Simulation summary

Calculations on Eu4CdSTe4 (R3m) with PET-OMat-S (machine-learned potential) yield a VRH shear modulus G of 18.92 GPa, a VRH Young's modulus of 48.77 GPa, an elastic constant C11 of 61.96 GPa, an elastic constant C12 of 24.61 GPa, an elastic constant C13 of 27.99 GPa and an elastic constant C33 of 60.81 GPa.

Experiment gives GeSe2 (amorphous) an optical gap of 2.2 eV (optical absorption). Calculations on GeSe₂ (I4₁/amd, tetragonal) with GGA-PBEsol yield a calculated band gap of 0.0 eV.

With TM, we obtain for PtCo₃Ge₂ (P4mm, tetragonal) a density of states N(E) averaged over approximately EF ± 0.4 eV of 0.876 states/eV per atom, a spin polarisation near the Fermi level of -59.22 % and a maximum spin magnetic moment on a single atom of 1.455 μ_B.

With rMS-RPBEl, we obtain for NbW₅Ta₂ (I4/mmm, tetragonal) an E_f of -0.1 eV/atom.

With r²SCAN, we obtain for Cs₂Li₂OIBr (I4mm, tetragonal) (remark: without LO-TO splitting) a top zone-centre optical mode of 400 cm^-1.

Calculations on NaScCdCl₆ (P3, trigonal) with r²SCAN+SOC (remark: doubtful) yield a hole effective mass (harmonic mean over directions) of 1.841 mₑ.

With MACE-MPA-0 (machine-learned potential), we obtain for LaCo₂B₂ (I4/mmm, tetragonal) (-2% (001) biaxial strain) a strain energy of 8.991 meV atom⁻¹ and a mean in-plane stress σ∥ (positive = tensile) of -5.590 GPa.

With GGA-PBEsol, we obtain for Al₃P₂As (I-4m2, tetragonal) (+0.5% (110) biaxial strain) a relative change in the (110) interplanar spacing of -0.516 %.

With GGA-PBEsol, we obtain for LiGaTe₂ (P3m1, trigonal) a lowest optical-branch frequency at the BZ center (negative for an imaginary mode) of 31.89 cm^-1.

Calculations on MoPt₄ (I4/m, tetragonal) (+1% (001) biaxial strain) with PET-OMat-S (machine-learned potential) yield a strain energy of 2.833 meV atom⁻¹ and a mean in-plane stress σ∥ (positive = tensile) of 2.873 GPa.

Calculations on Cd₇S₂Se₂Te₃ (R3m, rhombohedral) (constrained to the Hg₇S₂Se₂Te₃ lattice) with GGA-PBEsol yield a mean NN distance of 2.648 angstrom and a mean bond length between the Cd site and its 4 nearest neighbours of 2.700 angstrom.

With GGA-PBEsol, we obtain for ZrTaAu8 (Cmmm) a calculated band gap of 0.0 eV.

With GGA-PBEsol, we obtain for Ag₄Si (I-42m, tetragonal) (remark: without LO-TO splitting) a top zone-centre optical mode of 346 cm^-1.

With r²SCAN, we obtain for RuIr2 (Cmcm) (on the lattice of RuCu2) a density of states N(E) averaged over approximately EF ± 0.4 eV of 0.834 states/eV per atom, a direction-averaged Drude plasma frequency of 9.106 eV and a (ρλ)_avg over directions of 4.307 10⁻¹⁶ Ω m².

When TiAg (P4/nmm) is measured, a = 4.11 Å (tP4). With r²SCAN, we obtain for B11 TiAg a lattice parameter along the a axis of 2.898 angstrom, a c lattice constant of 8.157 angstrom, a theoretical density of 7.548 g/cc and a mean NN distance of 2.843 angstrom.

Calculations on K₂SnZn₂Te₄ (C2/m, monoclinic) with HSE yield a calculated direct band gap of 1.386 eV.